* Sr5Zn6 (space group Cmmm), neutral Zn vacancy (site 2 of 3), 33-atom cell: MS1 density of states N(E) averaged over approximately E<sub>F</sub> ± 0.4 eV 0.815 states/eV per atom
* PbZrO<sub>4</sub> (space group I4<sub>1</sub>md), (110)-oriented surface, 4.9 Å film: HSE06 hybrid DFT average nearest-neighbor distance ⟨d<sub>NN</sub>⟩ 2.005 angstrom, extent of the slab's atomic coordinates along the surface normal 4.542 angstrom, shortest interatomic distance 1.944 angstrom
* Sn<sub>4</sub>Pd<sub>3</sub> (space group R-3m): r2SCAN meta-GGA density of states N(E) averaged over approximately E<sub>F</sub> ± 0.2 eV 0.338 states/eV per atom
* PbSr<sub>2</sub> (space group Pnma), (001)-oriented surface, 5.0 Å film: DFT (PBEsol) γ<sub>surf</sub> 0.50 J/m2
* Mo2RhNi (space group I4/mmm), (100) surface, 7.5 Å film: r2SCAN+rVV10 WF 4.46 eV
* CdBa<sub>2</sub>P<sub>2</sub> (space group Cmc2<sub>1</sub>), (100)-oriented surface, 8.9 Å film: optPBE-vdW ionization energy 3.51 eV
* Y<sub>3</sub>PSe<sub>2</sub> (space group P-3m1): DFT (PBEsol) (remark: without LO-TO splitting) highest phonon wavenumber at q = 0 (without LO–TO splitting) 312 cm-1
* Ca<sub>2</sub>H<sub>3</sub>Br (space group P-3m1): DFT (PBEsol) formation enthalpy -1.04 eV atom⁻¹
* SnPb<sub>4</sub>SSe<sub>4</sub> (space group I4/m), (110)-oriented surface, 13.5 Å film: LAK ionization energy 4.48 eV
* Sn<sub>3</sub>Co<sub>2</sub>Y<sub>3</sub> (space group P-1), Bi at the Sn position (Bi<sub>Sn</sub>) (3-fold site), 1 in 12: DFT (PBEsol) density of states N(E) averaged over approximately E<sub>F</sub> ± 0.4 eV 0.693 states/eV per atom
* LaFeSnN (space group P4/nmm): DFT (PBEsol) mean atomic volume 17.8 Å3/atom
* TaYN<sub>2</sub>O (space group Pnma), (110)-oriented surface, 9.2 Å film: HSE06 hybrid DFT EA 3.05 eV
* NiPdCo<sub>2</sub> (space group I-4m2), (100)-oriented surface, 7.3 Å film: r2SCAN meta-GGA γ<sub>surf</sub> 2.22 J/m2
* wollastonite-type calcium metagermanate, Sn at the Ge position (Sn<sub>Ge</sub>) (site 2 of 3), 1 in 6: r2SCAN0 computed width of the largest electronic gap close to E<sub>F</sub> 6.165 eV, computed energy of the lowest unoccupied state relative to the highest occupied state 6.165 eV
* Al<sub>3</sub>Rh<sub>4</sub>Mg (space group P4/mmm), neutral Mg monovacancy (V<sub>Mg</sub>), 32-atom cell: DFT (PBEsol) density of states N(E) averaged over approximately E<sub>F</sub> ± 0.4 eV 0.272 states/eV per atom
* magnesium germanium phosphide (MgGeP<sub>2</sub>) (space group P-4m2), neutral P monovacancy (V<sub>P</sub>), 32-atom cell, from the pure elements: MS0 ΔE<sub>f</sub> 2.06 eV